Calculated properties

1. YScPd2Ga2 (P-3m1): DFT (PBEsol) volume 18 Å³ per atom
2. trigonal Ir5Co9 (P3m1): r2SCAN meta-GGA density of states within about 0.4 eV of the Fermi level 0.858 states/eV per atom, spin polarisation near the Fermi level -37.10 %, largest spin moment on one atom 2.110 μB
3. cubic La2CrGa6(110) slab (Fm-3m), film 6.3 angstroms in thickness: DFT (PBEsol) (remark: not the ground state) work function 4.0 eV
4. cubic Yb3InC (Pm-3m), Si atom occupying a C lattice site (SiC), 1 in every 7 substituted: r²SCAN+rVV10 density of states within about 0.4 eV of the Fermi level 5.625 states/eV per atom
5. triclinic La3Y2ScTe6 (P-1), I atom occupying a Te lattice site (ITe) (next to 3 La, 1 Sc and 2 Y), 1 in every 18 substituted: DFT-LDA density of states within about 0.4 eV of the Fermi level 0.653 states/eV per atom
6. monoclinic HfTiSe3Te (Pm), neutral vacant Hf site (VHf), 24-atom cell, chemical potentials of the pure elements: r²SCAN+D3(BJ) (remark: doubtful: the cell, or its vacuum, may be too small for this result) formation energy 6.2 eV
7. tetragonal V2CoAl (I4/mmm), neutral vacant vanadium site (Va_{V}) (next to 4 Al, 2 Co and 8 V), supercell of 32 atoms: r²SCAN+rVV10 (remark: doubtful) density of states within about 0.4 eV of the Fermi level 0.738 states/eV per atom, spin polarisation near the Fermi level 7.05 %, net spin moment of the cell 7.434 μB, largest spin moment on one atom 0.985 μB
8. tetragonal Tl2TcFCl5 (I4mm): r2SCAN meta-GGA density 5.149 g/cm³, mean distance to the nearest neighbour 2.472 Å, lattice constant a 7.074 Å, lattice constant c 9.061 Å, mean distance from Tl to its 12 nearest neighbours 3.434 Å
9. rhombohedral Y5P4Sb(11-20) slab (R-3m), film 8.0 angstroms in thickness: HSE06 hybrid DFT (remark: doubtful) calculated smallest direct gap 0.724 eV
10. tetragonal MnPd12Au3 (P4/mmm), neutral vacant Pd site (VPd) (site 2 of 5), supercell of 32 atoms: r2SCAN meta-GGA density of states within about 0.4 eV of the Fermi level 1.032 states/eV per atom, spin polarisation near the Fermi level -11.25 %, largest spin moment on one atom 4.273 μB
11. BaSrCrO4 (P21/m): SevenNet-0 (machine-learned potential) volume 18 Å³ per atom
12. trigonal HfTa3V8 (P3m1), neutral vacant Ta site (Va_{Ta}) (next to 1 Hf, 3 Ta and 12 V), 36-atom cell, chemical potentials of the pure elements: HSE06 hybrid DFT (remark: doubtful: it includes the strain energy of another functional's geometry) formation energy 5.9 eV
13. α-MoB2 (P6/mmm), Na substituting for Mo, 1 in 18: HSE06 hybrid DFT substitution energy 0.6 eV
14. triclinic Hf3Zr5N8 (P-1), neutral vacant N site (VN) (site 2 of 4), supercell of 32 atoms: HSE06 hybrid DFT density of states within about 0.4 eV of the Fermi level 0.275 states/eV per atom
15. monoclinic Ga2PAs (P21/m): DFT (PBEsol) electron effective mass 0.19 electron masses
16. orthorhombic KLaTi2O6 (Imm2), neutral K-on-La antisite defect (KLa), 40-atom cell, chemical potentials of the pure elements: HSE06 hybrid DFT (remark: doubtful: it includes the strain energy of another functional's geometry) formation energy 9.2 eV